Crystal; Symmetry; Theory; Remark; E_f (RPA) [eV atom⁻¹]
tetragonal InPt₂Sc₂; No. 127; the RPA on formation and cohesion (on PBEsol's orbitals); from fcc In; -1.08